ruthenium monoaluminide (space group #221), interstitial phosphorus (P_i) diffusion, at the energy maximum along the 3D migration pathway, 2 Al and 4 Ru around P, host Al pushed off regular sites by r2SCAN -> minimum P-Al distance 2.10 angstrom, minimum P-Ru distance 2.12 angstrom, P offset from the closest perfect-lattice Al position (a vacancy) 1.14 angstrom, P jump distance 1.05 angstrom